r2SCAN run on KNaTa2S4 (P-3m1) finished: magnetic moment = 0.00 μ_B/atom
r2SCAN run on LiMg2Pt (#225) finished: width of the hyperbolic energy window = 0.00 eV, chroma = 11, CIELAB lightness = 89, red–green coordinate a* = -2, b* = 10, smallest principal plasma frequency ħω_p = 6.92 eV
r2SCAN run on SrYS2 (#194) finished: smallest principal plasma frequency ħω_p = 2.32 eV, fraction of incident solar radiation absorbed by a flat surface = 71 %, quasi-static Q_LSPR (−ε1/ε2) at 633 nm = 0.00, reflectivity at 633 nm = 42 %, daylight transmittance at a film thickness of 10 nm = 59 %, variation of reflectance R with polarisation at 633 nm = 1 points
PBEsol run on PtAg (#194) finished: intrinsic (phonon-limited) resistivity along the easy transport direction at 300 K = 4.12 μΩ·cm, ratio of the largest to the smallest principal resistivity = 1.07, electron-phonon resistivity at 77 K in the Ziman approximation = 0.77 μΩ·cm, phonon-limited temperature coefficient of resistivity α (300 K) = 0.35 % per K, Drude scattering time τ at 300 K = 23.8 fs, plasma frequency (PBEsol) = 6.99 eV